Calculated properties

compound & symmetry & case & theory & remark & result \\
\hline
an isolated pair of neutral I and Xe atoms & - & lowest electronic state found, head-on collision, by centre-of-mass energy & scalar-relativistic PBE0 & not checked against measurements & minimum approach distance at an energy of 1 eV 2.666 Å; minimum approach distance at an energy of 3 eV 2.388 Å; minimum approach distance at an energy of 10 eV 2.045 Å; minimum approach distance at an energy of 30 eV 1.708 Å; minimum approach distance at an energy of 100 eV 1.343 Å; minimum approach distance at an energy of 300 eV 1.036 Å \\
4H-SiC & - & point defect Rh$_{\mathrm{i}}$, in its lowest form at each charge & HSE06 & the spin is unsure; not checked against measurements & E$_{f}$(strained) − E$_{f}$(unstrained) for q = +1 at E$_{F}$ = E$_{VBM}$, hydrostatic ΔV/V$_{0}$ = -1.5% 322 meV; E$_{f}$(strained) − E$_{f}$(unstrained) for q = +1 at E$_{F}$ = E$_{VBM}$, hydrostatic ΔV/V$_{0}$ = +1.5% -310 meV; change in defect formation energy at -2% biaxial strain in the (001) plane for charge state +1, with the Fermi level at the VBM 961 meV; change in defect formation energy at +2% biaxial strain in the (001) plane for charge state +1, with the Fermi level at the VBM -730 meV; formation energy at -1% strain under [100] uniaxial stress relative to the unstrained crystal, charge state +1, energetically most favourable orientation, Fermi level at the valence band maximum 236 meV; formation energy at +1% strain under [100] uniaxial stress relative to the unstrained crystal, charge state +1, energetically most favourable orientation, Fermi level at the valence band maximum -133 meV \\
gas-phase reaction NiCl → Ni + Cl & - & - & ωB97M-V//PBE0-D3(BJ) & unsure, as CCSD(T) disagrees; a ground state's spin is unsure & bond dissociation enthalpy (BDE) at 298 K 374.0 kJ mol⁻¹; Gibbs free energy change of the reaction at 298 K and 1 bar 344 kJ mol⁻¹; Gibbs free energy change of the reaction at 500 K and 1 bar 324 kJ mol⁻¹; Gibbs free energy change of the reaction at 700 K and 1 bar 303 kJ mol⁻¹ \\
pair of neutral Sn and I atoms in vacuum & - & lowest electronic state found, relative to the separate atoms & scalar-relativistic r2SCAN & not checked against measurements & interaction energy ΔE$_{int}$ at 0.8 Å 760.5 eV; interaction energy ΔE$_{int}$ at 0.9 Å 485.0 eV; interaction energy ΔE$_{int}$ at 1 Å 308.6 eV; interaction energy ΔE$_{int}$ at 1.1 Å 198.8 eV; interaction energy ΔE$_{int}$ at 1.2 Å 130.6 eV; interaction energy ΔE$_{int}$ at 1.3 Å 87.31 eV \\
AlN(0001) fully covered by NH$_{2}$ and NH$_{3}$ in a 3:1 ratio, one per top Al site & - & reaction Mo(cht)(CO)3 → Mo(cht)(CO)2* + CO (Mo(cht)(CO)3 = tricarbonyl(cycloheptatriene)molybdenum), 1.00 nm² cell & ωB97M-V//r2SCAN+rVV10 & not checked against measurements; the polar slab has an unscreened field & ΔE$_{rxn}$ (separated reactants → adsorbed products) 0.19 eV; ΔE$_{rxn}$ (separated reactants → separated products) 0.41 eV; energy of desorption of the volatile product 0.22 eV \\
reaction N2H4* → 2 NH2* on N-terminated ε-TaN(10-11) & - & - & RPBE//rev-vdW-DF2 & not checked against measurements & ΔE of reaction with adsorbates at infinite separation -3.75 eV \\
Ba/Ta co-substituted rutile TiO$_{2}$ (1 Ba and 2 Ta per 8 f.u., each replacing one Ti) & - & lowest arrangement found, stress-free, space group Cm, the ideal rutile cell's axes a ≤ b & PBEsol & not checked against measurements; the rutile cell is probably only metastable; the rutile cell is partly reconstructed; undoped rutile TiO2 comes out much too soft; includes local shifts around the defects & mean Ti polar displacement along the a axis 0.121 Å; b component of the average Ti polar displacement 0.121 Å; average polar shift of Ti in the c direction 0.088 Å; polarization estimated from nominal ionic charges 29.3 μC/cm² \\
amorphous oxide with a metal composition of In:Ga:Zn = 2:1:1 & - & O atom (neighbours In at 2.08 Å (which has 5 O), In at 2.11 Å (6 O), In at 2.14 Å (5 O)), defect-free, quenched sample 1, 1 eV broadening, energy scale calibrated to ZnO's measured peak & r2SCAN with half a core hole & not checked against measurements; a learned potential made the glass & O K-edge absorption intensity at the top of peak 1 of 2 (as a cross section) 1.22 Mb; X-ray absorption cross-section σ at the 2nd of 2 O K-edge peaks 0.66 Mb \\
loss of one H atom from adsorbed CCHCHCHO to the Mo(321) surface, leaving CCHCCHO* and H* & - & - & rev-vdW-DF2 & this method missed its lab check & reaction barrier measured from the adsorbed reactant 0.53 eV \\
wurtzite BeO & P6$_{3}$mc & point defect C$_{\mathrm{Be}}$, charge +2, no free-carrier scattering, averaged over directions & HSE06 (partly with r2SCAN force constants) + T-matrix and Boltzmann transport & the same calculation in r2SCAN missed its lab check on dopants that give free carriers; the defect's scattering is probably a little low & defect density threshold for 10% suppression of κ$_{ph}$ at T = 300 K 6.4e+18 per cm³; defect density threshold for 50% suppression of κ$_{ph}$ at T = 300 K 9.5e+19 per cm³ \\
amorphous oxide with a metal composition of In:Ga:Zn = 3:1:1 & - & O atom (bonded to 1 In, 1 Ga and 1 Zn; 3.24 Å from the defect) at an O vacancy holding one H (charge -1; as H on metal; the missing O was bonded to 2 In and 1 Zn; nearest metals Ga at 1.1 Å, Zn at 1.8 Å, Zn at 2.0 Å, In at 3.3 Å and Zn at 3.4 Å) & r2SCAN & not checked against measurements; a learned potential made the glass; it may ionize in a larger cell; metals trap two of the electrons, and in HSE06 such forms are almost never as stable as charge +1; without the cell's charged background, about 0.2 eV higher per unit of positive charge; with the core hole its sign may differ & O 1s binding energy shift in the initial-state approximation, relative to the O mean in the pristine film -0.09 eV; initial-state ΔBE(O 1s) vs. the same atom without the defect 0.01 eV \\
Rh on Zr's site in amorphous Zr41Si11N48 & - & mean over sites & PBEsol on r2SCAN geometries & not checked against measurements; a learned potential made the glass; some hops don't start from their lowest state; sites were chosen for an easy hop of the host's atom & vacancy-mediated migration barrier into an adjacent Zr vacancy 1.24 eV \\
a-In-Zn-O (cation ratio In:Zn = 1:2) & - & O atom (bonded to 2 In and 2 Zn; 3.03 Å from the defect) at interstitial H (charge -1; as a hydroxyl; nearest metals Zn at 2.5 Å, Zn at 2.5 Å, In at 2.5 Å, Zn at 2.6 Å and Zn at 2.8 Å) & LAK on r2SCAN geometries & such values missed their lab check; a learned potential made the glass; metals trap two of the electrons, and in HSE06 such forms are almost never as stable as charge +1 & ¹⁷O quadrupolar coupling constant C_Q 2.36 MHz \\
a-Ga-Zn-O (cation ratio Ga:Zn = 1:5) & - & O atom (bonded to 1 Ga and 3 Zn; 3.49 Å from the defect) at an O vacancy holding one H (charge -1; as H on metal; the missing O was bonded to 4 Zn; nearest metals Zn at 1.7 Å, Zn at 2.1 Å, Zn at 2.2 Å, Zn at 2.7 Å and Ga at 3.1 Å) & r2SCAN & such values missed their lab check; a learned potential made the glass; it may ionize in a larger cell; metals trap two of the electrons, and in HSE06 such forms are almost never as stable as charge +1; the sign means little, as η is near 1 & ¹⁷O quadrupolar coupling constant C_Q -1.71 MHz; quadrupole asymmetry parameter η 0.96 \\
one W atom on free-standing monolayer 1H-WS2 with O in place of one S of the upper face & - & at its deepest site & r2SCAN+rVV10 & a lower state that displaces an atom of the sheet isn't counted & out-of-plane position relative to the sheet centre plane -1.58 Å; electrons lost by W according to Bader charge analysis 1.09 e; m$_{Hirshfeld}$(W) 0.00 μB; net spin moment 0 μB; nearest-neighbor W-W distance 2.25 Å; r$_{min}$(W–S) 2.27 Å \\
TiAl & P4/mmm & freestanding nanowire (growth direction [001], diameter 0.95 nm), indices of the four-atom cell, 18 atoms per repeat, as Al9Ti9, 300 K, current along the wire, by projection on atomic spheres & r2SCAN & magnetic here, unlike the bulk, perhaps spuriously; a lower magnetic state may have been missed & relative contribution of under-coordinated atoms to the ballistic conductance 85.0 % \\
gas-phase reaction RuCpEt(CO)2 + H2 → RuCpH(CO)2 + C2H6 & - & - & ωB97M(2)//PBE0-D3(BJ) & not checked against measurements & ΔH_298K for the reaction -75.8 kJ mol⁻¹ \\
loss of one H atom from adsorbed CH$_{3}$C(CH)O to the Co(0001) surface, leaving CH$_{3}$C(C)O* and H* & - & - & harmonic transition-state theory on r2SCAN+rVV10//rev-vdW-DF2 & the same calculation in rev-vdW-DF2 missed its lab check on barriers & log10 k$_{f}$(200 °C) in s⁻¹ 2.3; log10 k$_{f}$(300 °C) in s⁻¹ 4.3; log10 k$_{f}$(400 °C) in s⁻¹ 5.8; log10 of the reverse rate constant in s⁻¹ at 300 °C, per site at unit coverages 8.8 \\
fluorinated bixbyite In2O3(111), with 3.4 F per nm² & - & reaction In* + F* + Ga(NMe2)3(g) → In(NMe2)* + GaF(NMe2)2(g) at a top In atom (originally bonded to 3 O and 3 F), 1.78 nm² cell & ωB97M-V//r2SCAN+rVV10 & not checked against measurements & reaction energy of the ligand's uptake 0.05 eV \\
O vacancy near the amorphous HfO$_{2}$/amorphous InGaZnO$_{4}$ interface & - & 5.2 Å into the amorphous InGaZnO4 from interface 2, at a site bonded to 1 Ga + 2 In & TASK & one site in one model; includes a wider rearrangement of the stack; not converged with the cell's size; a lower structure may be missing; the same calculation in HSE06 missed its lab check & effective U for charge state +1 -1.91 eV \\
amorphous Si$_{3}$N$_{4}$ with surface densities of 4.3 NH$_{2}$ and 4.3 NH per nm² & - & WOCl4 adsorbed, 1.16 nm² cell & transition-state theory on r2SCAN+rVV10 & not checked against measurements; includes a surface proton's move; one patch of a glass that a learned potential made; the slab has a lower form & Arrhenius activation energy for molecular desorption (250 °C) 1.87 eV; log10 of the pre-exponential factor for molecular desorption in s⁻¹ at 250 °C 18.5; log10 of the first-order rate constant for molecular desorption in s⁻¹ at 150 °C -3.7; log10 of the first-order rate constant for molecular desorption in s⁻¹ at 250 °C 0.5; log10 of the first-order rate constant for molecular desorption in s⁻¹ at 350 °C 3.4; log10 of the first-order rate constant for molecular desorption in s⁻¹ at 450 °C 5.5 \\
Ag & Fm$\bar{3}$m & substrate-free layer, 0.62 nm thick, parallel to the (100) plane, 3 atomic layers, 300 K, current along [011] & RPBE on rescaled r2SCAN geometries & not checked against measurements & ballistic conductance per unit width G/W 7.22 G₀/nm; ballistic conductance normalised to cross-sectional area 0.886 ×10¹⁵ S/m²; ballistic conductance per unit area relative to bulk 1.02; conductivity relative to bulk at the same constant relaxation time 0.932 \\
polar orthorhombic (Pca21) Hf0.5Zr0.5O2 with Ca on 9.38% of the cation sites and compensating vacancies on 4.69% of the O sites & - & stress-free, one quasi-random Zr15Hf14Ca3O61 cell, lowest unconstrained path found for polarization reversal in 32 formula units & r2SCAN+rVV10 & a more distorted form of the stress-free polar phase is lower & transition-state cell volume normalized per cation site 34.08 Å³; theoretical electronic band gap (at the transition state) 4.14 eV \\
gas-phase dissociation Fe(acac)⁺ → Fe⁺ + acac & - & acac: acetylacetonato & ωB97M-V//ωB97X-D3(BJ) & not checked against measurements; a ground state's spin is unsure & D(0 K) 5.22 eV \\
H$_{2}$PO$_{4}$⁻-mediated Si–N bond breaking in the SiF$_{3}$-NHSiH$_{3}$ cluster model of silicon nitride in water & - & 3 further explicit waters, etchant at 1 mol/L, associative path & ωB97M-V/SMD//B3LYP-D4 & this method missed its lab check; ωB97M-V's Si-N barriers are far below those from measured etch rates & overall free-energy barrier ΔG‡ (25 °C, largest climb from the reactants or any earlier minimum) 39.2 kJ mol⁻¹; log10 of the Eyring rate constant per bond (s⁻¹) at 25 °C and 1 M etchant 5.9 \\
Al$_{7}$BN$_{8}$ & Cm & aluminum-site vanadium, an ordered alloy, on the 4b site with 4 N neighbours at a mean 1.90 Å, with the pure elements as reservoirs & r2SCAN with HSE06 band edges & not checked against measurements & defect formation energy with E$_{F}$ halfway between the VBM and CBM 1.81 eV; favoured charge state with the Fermi energy at the middle of the band gap 1 e \\
pair of neutral Rb and Hf atoms in vacuum & - & lowest electronic state found & scalar-relativistic r2SCAN & - & HOMO energy at 0.35 Å -2.68 eV; HOMO energy at 0.4 Å -3.28 eV; HOMO energy at 0.45 Å -4.05 eV; HOMO energy at 0.5 Å -3.97 eV; HOMO energy at 0.6 Å -3.70 eV; HOMO energy at 0.7 Å -3.68 eV \\
low quartz (SiO$_{2}$) & - & point defect Sc$_{\mathrm{Si}}$, in its lowest form at each charge & HSE06 & not checked against measurements & trap level E$_{t}$ − E$_{v}$ (-1/0) 1.43 eV; ∂(ε(0/-1) − E$_{VBM}$)/∂P 6 meV/GPa; pressure derivative of the (0/-1) level depth below the conduction-band minimum 99 meV/GPa \\
a 2-atom W cluster on hydroxylated α-Al2O3(0001), with 15.3 bridging OH per nm² & - & lowest flat-lying form & r2SCAN+rVV10 & the flat form isn't level & minimum intra-cluster W-W bond length 2.12 Å; nearest-neighbour distance to surface O 2.22 Å; net atomic charge summed over the cluster, Bader method 0.07 e; total Hirshfeld spin moment of the cluster 0.1 μB; binding energy of the cluster to the surface, relative to the free cluster in the same frozen geometry (positive if bound) 1.57 eV \\
polar orthorhombic (Pca21) ZrO2 with Ga on 6.25% of the cation sites and compensating vacancies on 1.56% of the O sites & - & (001) film at +3% biaxial strain, one quasi-random Zr30Ga2O63 cell & PBEsol & not checked against measurements; the polar phase is strongly distorted & orientationally averaged static dielectric constant, clamped cell 32.5; low-frequency dielectric constant along the growth direction at constant strain 35.9; orientationally averaged ε$_{∞}$ 5.41; static dielectric tensor component ε$_{11}$ at fixed strain, with 1 along the long axis a 23.4; low-frequency dielectric constant along [010], clamped cell 38.3; ε$_{33}$^S (static, polar axis c) 35.9 \\
gaseous C2F5CH2OH & - & name: 2,2,3,3,3-pentafluoro-1-propanol & ωB97X-D3(BJ) & - & Hirshfeld group charge of OH -0.04 e; Hirshfeld group charge of CH$_{2}$ 0.10 e; lowest charge from Hirshfeld population analysis on any C site without bonds to H 0.09 e; max. Hirshfeld charge per C atom bearing no H 0.20 e; least positive Hirshfeld partial charge among the fluorine atoms -0.08 e; highest Hirshfeld charge on any F atom -0.07 e \\
cluster of 5 Rh atoms on the clean Ti termination of TiN(111) & - & lowest form found, unreacted with the surface & RPBE & the same calculation in r2SCAN+rVV10 missed its lab check; a larger cell may hold a lower, longer shape; the program warned about an electronic state; the slab's magnetism may be an artefact & energy per atom to break the cluster up completely into isolated adatoms on the surface 0.09 eV; dissociation energy for loss of one atom as an isolated adatom 0.10 eV \\